Calculated properties

PET-MAD-S 1.6 (machine-learned potential) predicts that cubic V3RuN in Pm-3m has a formation energy from the elements of -0.67 eV/atom. vdW-DF-cx predicts that rhombohedral CaCd3Ru2Zn6 in R3m (remark: doubtful: it includes the strain energy of another functional's geometry) has a formation energy from the elements of -0.11 eV/atom. PBEsol predicts that tetragonal Y2Zn in I4/mcm has a formation energy from the elements of -0.16 eV/atom. rVV10 gives triclinic Ag2BrICl2 in P1 a formation energy from the elements of -0.52 eV/atom. MACE-MPA-0 (machine-learned potential) gives orthorhombic Hf3CO2 in Immm a formation energy from the elements of -2.00 eV/atom. HSE06+D3(BJ) gives ScSbSe3 in P21/m a formation energy from the elements of -1.12 eV/atom. SevenNet-0 (machine-learned potential) gives tetragonal Y2ZrInN in P4/mmm a formation energy from the elements of -1.00 eV/atom. r²SCAN+rVV10 gives rhombohedral In2SeS in R3m (remark: doubtful: it includes the strain energy of another functional's geometry) a formation energy from the elements of -0.59 eV/atom. MACE-MPA-0 (machine-learned potential) gives rhombohedral ZnSc2HfO6 in R-3 a formation energy from the elements of -3.15 eV/atom. rSCAN gives monoclinic Sr2CaSnTe4 in P2/m (remark: doubtful: it includes the strain energy of another functional's geometry) a formation energy from the elements of -1.51 eV/atom. PBEsol gives orthorhombic Mg2PbSnSe4 in Pmm2 a formation energy from the elements of -0.83 eV/atom. HSE06+D3(BJ) gives monoclinic HfGe3S2Se6 in Pm a formation energy from the elements of -0.52 eV/atom. HSE06 predicts that tetragonal Zn5S4Te in I-4m2 has a formation energy from the elements of -0.84 eV/atom. r2SCAN predicts that rhombohedral MgZn3Se4 in R3m has a formation energy from the elements of -0.99 eV/atom. vdW-DF-cx gives trigonal MgGeSe2 in P-3m1 a formation energy from the elements of -0.79 eV/atom. PBEsol predicts that monoclinic Cs2Al2Sb2S in C2/m has a formation energy from the elements of -0.66 eV/atom. HSE06 gives LaCuRhGe2 in I-4m2 (remark: doubtful: it includes the strain energy of another functional's geometry) a formation energy from the elements of -0.78 eV/atom. PBEsol predicts that monoclinic La4SeS3Cl4 in Pm has a formation energy from the elements of -2.31 eV/atom. SevenNet-0 (machine-learned potential) predicts that tetragonal Sc2IrSn in P4/mmm has a formation energy from the elements of -0.85 eV/atom. HSE06 predicts that monoclinic Cd2Sn2S3Se in Cm has a formation energy from the elements of -0.52 eV/atom. rev-vdW-DF2 gives monoclinic ferrous pyrophosphate in C2/m (remark: doubtful: it includes the strain energy of another functional's geometry) a formation energy from the elements of -1.87 eV/atom. MACE-MPA-0 (machine-learned potential) predicts that NaSc2BiO6 in R3 has a formation energy from the elements of -2.47 eV/atom. HSE06 gives tetragonal VAu2 in I4/mmm (remark: not the ground state) a formation energy from the elements of -0.28 eV/atom. AM05 predicts that rhombohedral BaMgAu2 in R-3m has a formation energy from the elements of -0.60 eV/atom.